Calculated properties

Crystal; Space group; Case; Functional; Work function [eV]
Nb2Ru3In; P4/mmm; (110) surface, 4.5 Å film; HISS; 4.6
Cu1 Rh1 Ti6; I4/mmm; (100)-oriented surface, film thickness 6.4 Å; HISS; 4.0
Au5Ag; P-62m; (10-10) surface, 12.9 Å film; r²SCAN+SOC; 5.0
Mg8AuAl2; Immm; (001) surface, 7.1 Å film; r²SCAN; 4.0
Hf2 Ir3 Mg1; P4/mmm; (110)-oriented surface, film thickness 8.9 Å; mBEEF; 4.5
Cu4 Pd5 W1; P4/mmm; (110)-oriented surface, film thickness 7.9 Å; GGA-PBEsol; 5.0
Nb4 Rh1 Ti4; I4/mmm; (110)-oriented surface, film thickness 13.6 Å; rev-vdW-DF2; 4.9
Ag1 Ni3 Sn3; Cm; (010)-oriented surface, film thickness 10.2 Å; r²SCAN+rVV10; 4.6
ordered Sr0.5Ca0.5Ga; -; thin (010)-oriented layer, ~8 Å thick, indexed on the ordered crystal's axes, outermost Ca replaced by Ba; TM; 2.4
Ca1 Ge2 Zn3; C2/m; (110)-oriented surface, film thickness 7.8 Å; DFT-LDA; 3.5
NbW; -; (010) film, about 11 Å thick ({100} on the underlying cubic axes); HISS; 3.7
F6 Rb1 Te1; -; thin (11-20)-oriented layer, ~8 Å thick, indexed on the ordered crystal's axes, outermost F replaced by Br; DFT-LDA; 7.0